MoCl5 adsorbed on Ru(0001) + (2×2)-O_hcp at θ = 1/4 (1.01 nm² cell) was studied in r2SCAN+rVV10, where its difference in cell dipole moment, after minus before adsorption (positive if its positive end points outward) equals -0.62 e Å, its adsorption-induced work function change equals 1.09 eV, its ZPE correction to the adsorption energy equals 0.03 eV and its harmonic-limit adsorption entropy at 250 °C, 1 bar equals -202 J/(mol K).

Within transition-state theory on rev-vdW-DF2//r2SCAN+rVV10, the reaction O-H* + Hf(NO3)4 → O-Hf(NO3)3* + HNO3 at a full inhibitor layer of (dimethylamino)trimethylsilane (bound by SiMe3(NMe2) + H* → SiC3H9* + C2H7N; 2.5 per nm²), less one molecule per cell, on a-HfO2 with a surface OH coverage of 6.7 per nm² (1.19 nm² cell, gas at 10 Pa) (remark: not checked against measurements; from a constrained structure, not a true saddle; one patch of a glass that a learned potential made; the true top may be higher; with estimated vibrations) is found to have a log10 of the net rate per site in s⁻¹ at 150 °C, ignoring competing reactions of -1.8, a log10 of the net rate per site in s⁻¹ at 250 °C, ignoring competing reactions of -1.0 and a log10 of the net rate per site in s⁻¹ at 350 °C, ignoring competing reactions of -1.4.

Within optB88-vdW//r2SCAN+rVV10, the reaction O-H* + HfCp2Me2 → O-Hf(C5H5)Me2* + CpH (HfCp2Me2 = bis(cyclopentadienyl)dimethylhafnium) on wurtzite CoO(0001) with 5.7 bridging OH per nm² (a model of native cobalt oxide) (1.40 nm² cell) (remark: not checked against measurements; this method nearly closes the oxide's gap) is found to have a reaction energy from the separated reactants to the adsorbed products of -1.31 eV, an energy of the separated products relative to the separated reactants of -0.80 eV and an energy of desorption of the volatile product of 0.51 eV.

The reaction [C7H8N]* + MoCl5 → Cl* + [C7H8N]MoCl4* at a full inhibitor layer of p-toluidine (bound by toluidine → C7H8N* + ½ H2; 5.6 per nm²), less one molecule per cell, on pristine (100) surface of TiN (1.78 nm² cell) was studied in r2SCAN+rVV10 (remark: not checked against measurements), where its energy of the separated products relative to the separated reactants equals 0.87 eV.

Within transition-state theory on HSE06-D3(BJ)//r2SCAN+rVV10, the reaction O-H* + Ir(MeCp)(chd) → O-Ir(MeCp)(chd·H)* (Ir(MeCp)(chd) = (1,3-cyclohexadiene)(methylcyclopentadienyl)iridium) at a full inhibitor layer of (dimethylamino)trimethylsilane (bound by SiMe3(NMe2) + H* → SiC3H9* + C2H7N; 2.8 per nm²), less one molecule per cell, on a-SiO2 with a surface OH coverage of 4.1 per nm² (1.45 nm² cell, gas at 10 Pa) (remark: not checked against measurements; one patch of a glass that a learned potential made; the product can fall back, so it assumes a further step that takes 1 s; the slab has a lower form; with estimated vibrations) is found to have a log10 of the net rate per site in s⁻¹ at 150 °C, ignoring competing reactions of -25.0, a log10 of the net rate per site in s⁻¹ at 250 °C, ignoring competing reactions of -23.1 and a log10 of the net rate per site in s⁻¹ at 350 °C, ignoring competing reactions of -21.9.

Within transition-state theory on HSE06-D3(BJ)//r2SCAN+rVV10, bis(ethylcyclopentadienyl)ruthenium adsorbed on a full inhibitor layer of aniline (bound by aniline → aniline*; 0.9 per nm²) on amorphous Al2O3 slab terminated by 7.2 F per nm² (1.11 nm² cell) (remark: not checked against measurements; one patch of a glass that a learned potential made; the slab has a lower form; with estimated vibrations) is found to have a kB T² d ln k_des/dT for molecular desorption at 250 °C of 0.88 eV, a 150 °C rate constant for desorption as the intact molecule, as log10(k/s⁻¹) of 7.7, a 250 °C rate constant for desorption as the intact molecule, as log10(k/s⁻¹) of 9.7 and a 350 °C rate constant for desorption as the intact molecule, as log10(k/s⁻¹) of 11.1.

HfCl4 adsorbed on a full inhibitor layer of 1-octanethiol (bound by OctSH → C8H17S* + ½ H2; 6.1 per nm²) on bare W(110) (1.48 nm² cell, gas at 10 Pa) was studied in transition-state theory on r2SCAN+rVV10 (remark: not checked against measurements; with estimated vibrations), where its log₁₀ of the equilibrium fractional surface coverage of the undissociated molecule at 250 °C, reactions excluded equals -10.7.

Within transition-state theory on rev-vdW-DF2//r2SCAN+rVV10, the reaction Ru(cymene)(chd) → Ru(cymene)* + chd* (Ru(cymene)(chd) = (1,3-cyclohexadiene)(p-cymene)ruthenium) on bare Co(0001) (1.47 nm² cell, gas at 10 Pa) (remark: this method missed its lab check on sticking probabilities; a lower, reacted state exists) is found to have a log10 of the net rate per site in s⁻¹ at 150 °C, ignoring competing reactions of 1.7, a log10 of the net rate per site in s⁻¹ at 250 °C, ignoring competing reactions of 1.2, a log10 of the net rate per site in s⁻¹ at 350 °C, ignoring competing reactions of 0.8 and a log10 of the net rate per site in s⁻¹ at 450 °C, ignoring competing reactions of 0.6.

The reaction O-[C3H9Si]* + TiCl4 → O-TiCl3* + [C3H9Si]Cl at a full inhibitor layer of (dimethylamino)trimethylsilane (bound by SiMe3(NMe2) + H* → SiC3H9* + C2H7N; 3.4 per nm²) on a-TiO2 with a surface OH coverage of 4.1 per nm² (1.46 nm² cell) was studied in ωB97M-V//r2SCAN+rVV10 (remark: not checked against measurements; one patch of a glass that a learned potential made), where its transition-state energy relative to the separated reactants equals 0.22 eV, its energy barrier with respect to the adsorbed state equals 1.52 eV, its reaction energy from the separated reactants to the adsorbed products equals -0.99 eV and its energy of the separated products relative to the separated reactants equals -0.55 eV.

HfI4 adsorbed on a full inhibitor layer of butylphosphonic acid (bound by BuPO3H2 → PC4H10O3* + ½ H2; 5.4 per nm²), less one molecule per cell, on bare copper(111) (1.48 nm² cell) was studied in r2SCAN+rVV10 (remark: the reference layer relaxed to a lower form), where its minimum interatomic distance between Hf of the adsorbed molecule and H of the inhibitor layer equals 3.34 Å, its z-position of the precursor Hf relative to the top heavy atom of the undisturbed layer equals 3.5 Å and its sum of the Bader net atomic charges over the adsorbed molecule equals 0.03 e.

The reaction Ru(EtCp)* + H2 → RuH(EtCp)* + H* (with that H on an atom that held the fragment) on hydroxylated monoclinic ZrO2(-111), with 4.5 bridging OH per nm², carrying the product of O-H* + Ru(EtCp)(dmpd) → O-Ru(EtCp)* + Hdmpd (1.33 nm² cell, gas at 10 Pa) was studied in transition-state theory on ωB97M-V//r2SCAN+rVV10 (remark: not checked against measurements; a barrierless path may exist; includes a rearrangement of the surface; the adsorbed and transition states count from slightly different forms of the surface; the product can fall back, so it assumes a further step that takes 1 s; the reference surface relaxed to a lower form; the surface rearranged as it relaxed; with estimated vibrations), where its log10 of the net rate per site in s⁻¹ at 150 °C, ignoring competing reactions equals -2.4, its log10 of the net rate per site in s⁻¹ at 250 °C, ignoring competing reactions equals -1.9, its log10 of the net rate per site in s⁻¹ at 350 °C, ignoring competing reactions equals -3.2 and its log10 of the net rate per site in s⁻¹ at 450 °C, ignoring competing reactions equals -4.2.

The reaction MoCl5 → MoCl4* + Cl* (opening one of the surface's Si-Ge bonds) on Si0.5Ge0.5(100)-(2×1), with one H on each dimer atom (1.22 nm² cell, gas at 10 Pa) was studied in transition-state theory on rev-vdW-DF2//r2SCAN+rVV10 (remark: this method missed its lab check on sticking probabilities; a higher saddle may lie on the way; its electronic state is in doubt; one random arrangement of the alloy; other bonds change too; the product can fall back, so it assumes a further step that takes 1 s; with estimated vibrations), where its log10 of the net rate per site in s⁻¹ at 150 °C, ignoring competing reactions equals -3.5, its log10 of the net rate per site in s⁻¹ at 250 °C, ignoring competing reactions equals -3.2, its log10 of the net rate per site in s⁻¹ at 350 °C, ignoring competing reactions equals -4.6 and its log10 of the net rate per site in s⁻¹ at 450 °C, ignoring competing reactions equals -5.8.

Within transition-state theory on ωB97M-V//r2SCAN+rVV10, the reaction O-H* + HfCp(NMe2)3 → O-Hf(NMe2)3* + CpH (HfCp(NMe2)3 = (cyclopentadienyl)tris(dimethylamido)hafnium) on hexagonal-phase La2O3(0001) hydroxylated to 10.0 OH groups/nm² (1.20 nm² cell, gas at 10 Pa) (remark: r2SCAN+rVV10 missed its lab check on sticking probabilities; a lower path may exist; includes a rearrangement of the surface; other bonds change too; the slab has a lower form; the surface has many forms, and lower ones may exist; with estimated vibrations) is found to have a log10 of the rate constant from the adsorbed state in s⁻¹ at 250 °C of 6.9.

Within transition-state theory on optB88-vdW//r2SCAN+rVV10, the reaction RuCpEt(CO)2 → RuC9H10O2* (in which its C bonds to the surface's N; RuCpEt(CO)2 = dicarbonyl(cyclopentadienyl)(ethyl)ruthenium) on clean distorted cubic-phase TaN(100) (1.54 nm² cell, gas at 10 Pa) (remark: r2SCAN+rVV10 missed its lab check on sticking probabilities; a structure isn't fully relaxed; its electronic state is in doubt; the ideal slab's distortion is peculiar to this cell; with estimated vibrations) is found to have a log10 of the rate constant from the adsorbed state in s⁻¹ at 250 °C of 3.4.

Within transition-state theory on optB88-vdW//r2SCAN+rVV10, the reaction Ru(tmm)(CO)3 → C7H5O3Ru* + H* (by C-H scission; Ru(tmm)(CO)3 = tricarbonyl(trimethylenemethane)ruthenium) on bare tantalum(110) (1.23 nm² cell, gas at 10 Pa) (remark: r2SCAN+rVV10 missed its lab check on sticking probabilities) is found to have a log10 of the reverse rate constant in s⁻¹ at 250 °C of 2.3 and a log10 of the reactive sticking coefficient at 250 °C of 0.0.

Within transition-state theory on rev-vdW-DF2//r2SCAN+rVV10, the reaction C4H9S* → C4H9* + S* at a full inhibitor layer of butanethiol (bound by BuSH → C4H9S* + ½ H2; 5.0 per nm²) on (110) face of molybdenum with a half monolayer of atomic oxygen adsorbed in threefold hollow positions (2×1 periodicity) (1.82 nm² cell) (remark: r2SCAN+rVV10 missed its lab check on layers' densities and losses; with estimated vibrations) is found to have a log10(kf/s⁻¹) at 250 °C of 4.2.